crystal & symmetry & case & functional & result \\
\hline
C12H24CaCl2N6O7 & C2 & - & r2SCAN & powder d 0.34 pm/V; largest d with pump and harmonic polarised alike 0.59 pm/V; Miller ratio 0.092 pm/V \\
In1 P1 S3 Se1 & P1, No. 1 & T/K = 600 & r²SCAN+rVV10 & lattice thermal conductivity (a) 1.3 W/(m K); lattice thermal conductivity (b) 1.3 W/(m K); lattice thermal conductivity (c) 1.4 W/(m K) \\
Mg1 O24 P6 Ti4 & R-3, No. 148 & - & HSE06 & electronic permittivity 3.28; refractive index 1.81; birefringence 0.050; reflectance below the gap 0.083; electronic polarisability 45.0 Å³ per formula unit \\
Cr1 O4 Zr1 & P2/c, No. 13 & - & r²SCAN+U & rms displacement along one axis at 298 K (Cr) 0.057 Å; rms displacement along one axis at 298 K (Zr) 0.059 Å; rms displacement along one axis at 298 K (O) 0.069 Å \\